Calculated properties

formula & space group & case & method & remark & result & lab value \\
\hline
SbTe2 & C2/m & - & HISS+SOC & - & calculated direct gap Eg,dir 0.648 eV & - \\
Ca2Y2AgAuTe6 & Amm2 & - & r2SCAN & - & ΔHf -1.33 eV atom⁻¹ & - \\
tetragonal Zn2MgS3 & I-4m2 & under 3 GPa & r2SCAN & - & ΔV/V0 -3.686 % & - \\
pyrite-type MgO2 & - & biaxially strained by -1.5% in the (001) plane & MACE-MPA-0 (machine-learned potential) & - & volume 9.7 Å3/atom & - \\
monoclinic Y2O3 & C2/m & - & vdW-DF2 & - & calculated energy band gap 4.12 eV & Y2O3 (Ia-3): band gap = 5.6 eV (approximate) \\
monoclinic Bi3ScSe2Te4 & Pm & - & mBJ & - & conduction-band effective mass 0.28 m₀ & - \\
InGa2AsBi2 & I-4m2 & - & PET-MAD-S 1.6 (machine-learned potential) & - & compression modulus 44 GPa & - \\
monoclinic ordered Cd0.6Zn0.4Se0.6Te0.4 & Cm & - & HISS & - & calculated energy band gap 1.69 eV & - \\
rhombohedral ordered CdS0.25Se0.5Te0.25 & R3m & - & r2SCAN & - & volume 29.4 Å3/atom & - \\
cubic ordered Mg0.75Cd0.25Te & P-43m & - & r2SCAN & - & static dielectric constant κ 8.0 & - \\
orthorhombic AlV2 & Cmcm & - & PBEsol & without LO-TO splitting & highest-frequency Γ mode without LO–TO splitting 390 cm-1 & - \\
V2Rh & Fd-3m & - & HSE06 & - & volume 12.9 Å3/atom & - \\
trigonal CdLiRbF6 & P312 & - & r2SCAN & doubtful: a missing or small moment may come from starting with too little spin, or none & density of states within about 0.2 eV of the Fermi energy 1.090 states/eV per atom & - \\
monoclinic RuLa2LiO6 & C2/m & - & SevenNet-l3i5 (machine-learned potential) & not the ground state & isotropic shear modulus μ (Hill approximation) 40.52 GPa; isotropic Young's modulus in the Voigt–Reuss–Hill (VRH) scheme 106.0 GPa; ν_VRH 0.308; polycrystalline P-wave velocity 4.793 km s⁻¹; vt (polycrystal) 2.524 km s⁻¹; Debye temperature derived from elastic moduli 361.3 K & - \\
CaHfN2 & P4/nmm & - & HSE06 & - & volume 15.7 Å3/atom & - \\
tetragonal Cu2AgAsSe4 & I-42m & - & HSE06 & doubtful & calculated direct gap Eg,dir 0.594 eV & - \\
monoclinic MgNaRbO2 & C2/c & under 15 GPa & HSE06 & - & calculated direct gap Eg,dir 5.390 eV & - \\
hexagonal Mo3ReSe8 & P-6m2 & - & rVV10 & - & compression modulus 45 GPa & - \\
cubic AlAgNiTi & F-43m & under 8 GPa & SCAN & - & calculated energy band gap 0.00 eV & - \\
monoclinic Al2Zn4In & C2/m & - & PET-OMAD-S (machine-learned potential) & doubtful & ΔHf 0.07 eV atom⁻¹ & - \\
cubic Ti4BN3 & Pm-3m & - & OFR2 & - & ΔHf -1.66 eV atom⁻¹ & - \\
BaCu & R-3m & - & vdW-DF2 & - & density of states within about 0.2 eV of the Fermi energy 0.533 states/eV per atom & - \\
monoclinic Zn6TeS4Se & Cm & - & r2SCAN & without LO-TO splitting & highest-frequency Γ mode without LO–TO splitting 324 cm-1 & - \\
GaAl2N2Sb & I-4m2 & - & r2SCAN & - & ρ0 × λ (∥ c) 24.76 10⁻¹⁶ Ω m² & - \\
rhombohedral ordered Mg0.5Hg0.5S & R-3m & - & SG4 & - & harmonic mean of the directional hole effective masses 0.960 m₀; elastic constant C11 54.01 GPa; elastic constant C12 26.80 GPa; elastic constant C13 33.11 GPa; elastic constant C33 198.3 GPa & - \\
monoclinic W3Si5Ge & C2 & - & SevenNet-0 (machine-learned potential) & - & isotropic shear modulus μ (Hill approximation) 40.27 GPa; isotropic Young's modulus in the Voigt–Reuss–Hill (VRH) scheme 113.4 GPa; ω_max(Γ) of the simulation cell 321.4 cm-1; alloy formation enthalpy from the P6222 parent compounds WSi2 and WGe2 1.678 meV/atom; ν_VRH 0.408; polycrystalline P-wave velocity 5.078 km s⁻¹ & - \\
H2P2ZrO6 & P-3m1 & - & SevenNet-l3i5+D3(BJ) (machine-learned potential) & - & ΔHf -2.13 eV atom⁻¹ & - \\
tetragonal B4P2AsSb & P-4m2 & - & GFN1-xTB (tight binding) & - & elastic constant C44 130.8 GPa; ν_VRH 0.192; empirically estimated Vickers hardness 17.27 GPa; polycrystalline P-wave velocity 7.990 km s⁻¹; vt (polycrystal) 4.932 km s⁻¹; Debye temperature derived from elastic moduli 683.2 K & - \\
AuZn & Pmma & - & HSE12 & doubtful & density of states within about 0.4 eV of the Fermi energy 0.191 states/eV per atom; ω_max(Γ) of the simulation cell 169.7 cm-1 & - \\
trigonal Mo2LaCsO8 & P-3m1 & - & r2SCAN & - & softest optical mode frequency at q = 0 (negative if unstable) 35.75 cm-1; relative permittivity εr (electronic contribution, averaged over directions) 2.775; long-wavelength index of refraction (isotropic average) 1.666; optical birefringence (extraordinary minus ordinary) -0.056 & - \\
Ru3CuAl4 & Pmmm & - & PBEsol & - & electrical resistivity at 300 K 6.3 micro-ohm cm & - \\
orthorhombic LiKO & Cmce & - & r2SCAN & - & softest optical mode frequency at q = 0 (negative if unstable) 23.58 cm-1; relative permittivity εr (electronic contribution, averaged over directions) 2.836; long-wavelength index of refraction (isotropic average) 1.684 & - \\